{"formula": "Sb4 Sc5 Te1", "sg": "I4/m", "case": "(001) surface plane, 11.6 Å thick", "xc": "TASK", "E_vac − E_F [eV]": 3.39}
{"formula": "MgLaPdAg", "sg": "R3m", "case": "(11-20) surface, 4.6 Å film", "xc": "r²SCAN+rVV10", "E_vac − E_F [eV]": 3.07}
{"formula": "cesium rhodium selenide CsRhSe₂", "sg": "P-3m1", "case": "(11-20) surface plane, 5.8 Å thick", "xc": "vdW-DF2", "E_vac − E_F [eV]": 3.55}
{"formula": "FeNi4Al", "sg": "C2/m", "case": "(100) surface, 15.2 Å film", "xc": "r2SCAN", "E_vac − E_F [eV]": 4.39}
{"formula": "intermetallic HfZrRuCo", "sg": "F-43m", "case": "(110) surface plane, 4.5 Å thick", "xc": "PBEsol", "E_vac − E_F [eV]": 3.99}
{"formula": "intermetallic BaRhPd₂Ga₄", "sg": "R-3m", "case": "(11-20) surface plane, 4.2 Å thick", "xc": "PBEsol", "E_vac − E_F [eV]": 3.85}
{"formula": "intermetallic Rh₈Cu", "sg": "I4/mmm", "case": "(100) surface plane, 8.0 Å thick", "xc": "HSEsol", "E_vac − E_F [eV]": 4.32}
{"formula": "intermetallic Pd₂In₃", "sg": "P4/mbm", "case": "(100) surface plane, 7.3 Å thick", "xc": "PBEsol", "E_vac − E_F [eV]": 4.49}
{"formula": "Ag3Cu7", "sg": "P4/mmm", "case": "(110) surface, 8.0 Å film", "xc": "HSE06", "E_vac − E_F [eV]": 4.42}
{"formula": "HfPt3Pd4", "sg": "Immm", "case": "(100) surface, 9.8 Å film", "xc": "r²SCAN+SOC", "E_vac − E_F [eV]": 4.92}
{"formula": "intermetallic CaCu₂Al", "sg": "R3m", "case": "(11-20) surface plane, 4.2 Å thick", "xc": "PBEsol", "E_vac − E_F [eV]": 3.75}
{"formula": "intermetallic BaPt", "sg": "P6₃/mmc", "case": "(11-20) surface plane, 7.5 Å thick", "xc": "PBEsol", "E_vac − E_F [eV]": 2.66}